compound, space group, case, theory, remark, result, measured
Ti2O3(SO4), Cccm, -, DFT-HSE06, -, formation energy -2.5 eV/atom, -
β-RuP4, P-1, -, DD-r2SCANH with spin-orbit coupling, -, calculated band gap 1.7 eV, "band gap 0.64 eV (h, triclinic, powder, 400 to 550 K, thermal gap, twice the resistivity activation energy, resistivity vs temperature)"
Bi2LaO4I, "P4/mmm, No. 123", -, DFT-r2SCAN, -, bulk modulus 66 GPa, -
Al3HTe4, "Cm, No. 8", no spin, DFT-HSE06, -, calculated least direct gap 1.88 eV; density 3.84 g/cm³, -
Ra3SiO5, "P-43m, No. 215", -, DFT-HSE06, -, calculated least direct gap 3.66 eV, -
Tb3HO4, "P-6m2, No. 187", -, DFT-HSE06, 4f levels left out, calculated least direct gap 4.82 eV, -
FeTlBr3, "Imma, No. 74", -, DFT-r2SCAN, -, formation energy -0.8 eV/atom, -
Ga2Ta6CN, "Fm-3m, No. 225", -, DFT-r2SCAN, -, largest atomic moment 0.08 μB; magnetisation 0.11 T; size of the spin polarisation at Fermi level 1 %; lead of parallel spins over the best other order 3 meV per magnetic atom, -
Ni9RhIr2, C2/m, -, DFT-r2SCAN, -, net magnetic moment 0.8 μB/atom, -
Si4BiAs5, "P-3m1, No. 164", -, r2SCAN+rVV10, -, density 4.75 g/cm³; cohesive energy 3.75 eV/atom; states at Fermi level 0.029 per eV per atom, -
K3BeH5, I4/mcm, -, DFT-r2SCAN, -, electronic permittivity by r2SCAN 2.67, -
Ba5Se3H2F10, "P1, No. 1", -, r2SCAN+rVV10, -, energy above competing phases 43 meV/atom, -
ordered Ge0.5Si0.5H3Br, "Pc, No. 7", -, r2SCAN+D4, -, energy above competing phases 50 meV/atom, -
Rb2KCrF6, Fm-3m, -, DFT-PBE, -, formation energy -2.8 eV/atom, -
YCd2, P4/mmm, -, DFT-r2SCAN, -, net magnetic moment 0.0 μB/atom, -
Bi2Ag3K2Cs, "R-3m, No. 166", -, r2SCAN+rVV10, -, formation energy -0.3 eV/atom, -